{"compound": "Si(111) covered by 1 ML Cl (one per top Si atom)", "system": "etch step (*Si)2SiCl2 → the surface without it + SiCl2(g) (SiCl2 leaving; once the site has reacted with 1 Cl2), surface unit cell of 1.15 nm²", "method": "r²SCAN+rVV10", "remark": "a structure isn't fully relaxed; an adsorbed atom starts beneath the surface; includes the strain of a crowded layer; its electronic state is in doubt", "Si-Si distance at the transition state (a bond that the reaction breaks, shorter of two) [Å]": 3.06, "Si-Si distance at the transition state (a bond that the reaction breaks, longer of two) [Å]": 3.50, "lower bound on the imaginary frequency of the transition state [1/cm]": 99}